Computed values

Within MACE-MPA-0 (machine-learned potential), BaSr₂Nb₃O₉ in P3̄m1 is found to have a transverse elastic wave velocity in the polycrystal of 3.534 km s⁻¹ and a Debye temperature ΘD from the average sound velocity of 490.2 K. Al3P2As in Cm was studied in PET-MAD-S 1.6+D3(BJ) (machine-learned potential), where its transverse elastic wave velocity in the polycrystal equals 3.995 km s⁻¹ and its Debye temperature ΘD from the average sound velocity equals 478.8 K. Within PET-MAD-S 1.6 (machine-learned potential), Na₄Ag₄SeSTe₂ in I4mm is found to have a transverse elastic wave velocity in the polycrystal of 1.699 km s⁻¹ and a Debye temperature ΘD from the average sound velocity of 198.3 K. Sc₅InO₉ in Cm was studied in SevenNet-0 (machine-learned potential), where its transverse elastic wave velocity in the polycrystal equals 3.485 km s⁻¹ and its Debye temperature ΘD from the average sound velocity equals 511.8 K. Li₄Al₃GaO₈ in C2 was studied in MACE-MPA-0 (machine-learned potential), where its transverse elastic wave velocity in the polycrystal equals 4.235 km s⁻¹ and its Debye temperature ΘD from the average sound velocity equals 627.7 K. Within LDA, Pd2As3P in P1 is found to have a transverse elastic wave velocity in the polycrystal of 2.648 km s⁻¹ and a Debye temperature ΘD from the average sound velocity of 335.0 K. Within PET-MAD-S 1.6+D3(BJ) (machine-learned potential), Y₂In₂Ga₃AlN₈ in Pm is found to have a transverse elastic wave velocity in the polycrystal of 3.107 km s⁻¹ and a Debye temperature ΘD from the average sound velocity of 432.9 K. L12 AgAu₃ was studied in PBE, where its transverse elastic wave velocity in the polycrystal equals 1.203 km s⁻¹, its Debye temperature ΘD from the average sound velocity equals 155.6 K and its maximum zone-centre vibrational frequency of the computational cell equals 156.4 cm-1. Ag₃In₂BiO₆ in C2/m was studied in MACE-MPA-0 (machine-learned potential), where its transverse elastic wave velocity in the polycrystal equals 1.920 km s⁻¹ and its Debye temperature ΘD from the average sound velocity equals 253.0 K. Within MACE-MPA-0 (machine-learned potential), MoRu2IrO8 in Pm is found to have a transverse elastic wave velocity in the polycrystal of 3.086 km s⁻¹ and a Debye temperature ΘD from the average sound velocity of 460.8 K. YHf₂B₆ in R3̄m was studied in PET-OMAD-S (machine-learned potential), where its transverse elastic wave velocity in the polycrystal equals 4.600 km s⁻¹ and its Debye temperature ΘD from the average sound velocity equals 689.5 K. Within MACE-MPA-0 (machine-learned potential), Nb₄TaVC₂N₄ in Cm is found to have a transverse elastic wave velocity in the polycrystal of 3.741 km s⁻¹ and a Debye temperature ΘD from the average sound velocity of 565.1 K. SnHfGe₂O₈ in P2 was studied in SevenNet-l3i5 (machine-learned potential), where its transverse elastic wave velocity in the polycrystal equals 3.496 km s⁻¹ and its Debye temperature ΘD from the average sound velocity equals 523.0 K. Hf₂TiVO₈ in P1̄ was studied in SevenNet-l3i5 (machine-learned potential), where its transverse elastic wave velocity in the polycrystal equals 3.596 km s⁻¹ and its Debye temperature ΘD from the average sound velocity equals 529.6 K. Within LDA, Na₂NbSbO₆ in R3 is found to have a transverse elastic wave velocity in the polycrystal of 2.957 km s⁻¹ and a Debye temperature ΘD from the average sound velocity of 421.8 K. Cs₂PbGeI₆ in P4/m was studied in PBE, where its transverse elastic wave velocity in the polycrystal equals 1.269 km s⁻¹ and its Debye temperature ΘD from the average sound velocity equals 116.8 K. Within MACE-MPA-0 (machine-learned potential), In2SiGeO7 in Cm is found to have a transverse elastic wave velocity in the polycrystal of 3.171 km s⁻¹ and a Debye temperature ΘD from the average sound velocity of 450.4 K. CdSnSiGeO7 in P1 was studied in MACE-MPA-0 (machine-learned potential), where its transverse elastic wave velocity in the polycrystal equals 3.202 km s⁻¹ and its Debye temperature ΘD from the average sound velocity equals 455.5 K. Within PET-OMat-S (machine-learned potential), AlGaAsSb in Pm is found to have a transverse elastic wave velocity in the polycrystal of 2.658 km s⁻¹ and a Debye temperature ΘD from the average sound velocity of 293.3 K. Mg3ZnSi4N8 in P1 was studied in PET-OMAD-S (machine-learned potential), where its transverse elastic wave velocity in the polycrystal equals 5.403 km s⁻¹ and its Debye temperature ΘD from the average sound velocity equals 814.2 K. Within PBE, ScGaIn₂O₆ in R3 is found to have a transverse elastic wave velocity in the polycrystal of 3.383 km s⁻¹ and a Debye temperature ΘD from the average sound velocity of 491.3 K. Within PBEsol, TiSiO4 in Cmmm is found to have a transverse elastic wave velocity in the polycrystal of 5.934 km s⁻¹ and a Debye temperature ΘD from the average sound velocity of 939.7 K. Within PBEsol, Si4GeC3 in P-43m is found to have a transverse elastic wave velocity in the polycrystal of 5.435 km s⁻¹ and a Debye temperature ΘD from the average sound velocity of 770.1 K. Within PET-OMat-S (machine-learned potential), In2GaAlSeS5 in P1 is found to have a transverse elastic wave velocity in the polycrystal of 2.380 km s⁻¹ and a Debye temperature ΘD from the average sound velocity of 288.4 K. Within r2SCAN, Cd4SeS3 in P-43m is found to have a transverse elastic wave velocity in the polycrystal of 1.832 km s⁻¹ and a Debye temperature ΘD from the average sound velocity of 206.9 K. Within MACE-MPA-0 (machine-learned potential), CdMgHg₂STe₃ in Pm is found to have a transverse elastic wave velocity in the polycrystal of 1.531 km s⁻¹ and a Debye temperature ΘD from the average sound velocity of 158.3 K. Mg₅Zn₃S₆SeTe in Cm was studied in SevenNet-l3i5+D3(BJ) (machine-learned potential), where its transverse elastic wave velocity in the polycrystal equals 2.281 km s⁻¹ and its Debye temperature ΘD from the average sound velocity equals 270.1 K. Cu2InAlO4 in P-3m1 was studied in PBEsol, where its transverse elastic wave velocity in the polycrystal equals 2.858 km s⁻¹ and its Debye temperature ΘD from the average sound velocity equals 421.0 K. HfTiW2O8 in P1 was studied in PET-OMat-S (machine-learned potential), where its transverse elastic wave velocity in the polycrystal equals 3.288 km s⁻¹ and its Debye temperature ΘD from the average sound velocity equals 487.8 K. Within PET-MAD-S 1.6 (machine-learned potential), K8SbP5 in Amm2 is found to have a transverse elastic wave velocity in the polycrystal of 2.312 km s⁻¹ and a Debye temperature ΘD from the average sound velocity of 242.3 K. Within SevenNet-0 (machine-learned potential), SrCaPd₂In in Cc is found to have a transverse elastic wave velocity in the polycrystal of 1.502 km s⁻¹ and a Debye temperature ΘD from the average sound velocity of 172.6 K. Y₂Sc₄AlInN₈ in P1̄ was studied in MACE-MPA-0 (machine-learned potential), where its transverse elastic wave velocity in the polycrystal equals 4.740 km s⁻¹ and its Debye temperature ΘD from the average sound velocity equals 679.7 K.